formula, system, method, remark, result
amorphous In-Ga-Zn-O (In:Ga:Zn = 3:1:2), "O atom (neighbours Ga at 1.90 Å (which has 4 O), Zn at 2.11 Å (4 O), In at 2.25 Å (5 O), In at 2.26 Å (6 O); 2.52 Å from the defect) at an O vacancy holding one H (charge -1; as H on metal; the missing O was bonded to 2 In, 1 Ga and 1 Zn; nearest metals Zn at 1.9 Å, Ga at 2.0 Å, In at 2.1 Å, In at 2.4 Å and Ga at 3.4 Å)", LAK on r²SCAN geometries, "such values missed their lab check; a learned potential made the glass; it may ionize in a larger cell; metals trap two of the electrons, and in HSE06 such forms are almost never as stable as charge +1", ¹⁷O quadrupole coupling C_Q (eQV_zz/h) 1.38 MHz; electric field gradient asymmetry parameter 0.84
amorphous-phase InGaZnO₄, "O atom (bonded to 1 In and 2 Ga; 3.00 Å from the defect) at an O vacancy holding one H (charge +1; as H on metal; the missing O was bonded to 2 In and 1 Ga; nearest metals Ga at 1.9 Å, In at 2.1 Å, In at 2.7 Å, In at 3.5 Å and In at 3.6 Å)", LAK on r²SCAN geometries, such values missed their lab check; a learned potential made the glass, ¹⁷O quadrupole coupling C_Q (eQV_zz/h) 4.29 MHz